{"compound": "ScTi", "space_group": "P-6m2, #187", "system": "3/3 SL", "method": "LDA", "density of states within about 0.4 eV of the Fermi energy [states/eV per atom]": 1.443, "maximum local spin moment [μB]": 0.000}